We ran DFT-r2SCAN on Sc2O2(SeO3) [P21/c] (at 300 K) and found that its lattice thermal conductivity κL in the a direction is 3.6 W/(m K), its b-axis lattice thermal conductivity is 4.2 W/(m K) and its κL along c is 3.4 W/(m K). We ran r²SCAN+U on FeCrTeO6 [P4_2nm, tetragonal] (at 600 K) and found that its lattice thermal conductivity κL in the a direction is 10 W/(m K), its b-axis lattice thermal conductivity is 10 W/(m K) and its κL along c is 12 W/(m K). When LaTmO3 [Pnma, orthorhombic] (at 300 K) is calculated with DFT-r2SCAN, the lattice thermal conductivity κL in the a direction is 2.8 W/(m K), the b-axis lattice thermal conductivity is 2.8 W/(m K) and the κL along c is 2.8 W/(m K). When BaMnO3 [P63cm] (at 600 K) is calculated with r²SCAN+U, the lattice thermal conductivity (kL) is 6.2 W/(m K), the isotopically pure lattice thermal conductivity is 6.3 W/(m K), the phonon thermal conductivity for a grain size of 100 nm is 5.6 W/(m K), the thermal diffusivity due to phonons is 2.2 mm²/s, the CV/V is 2.80 MJ/(m³ K) and the heat-capacity-weighted anharmonic phonon linewidth as a percentage of frequency is 3.9.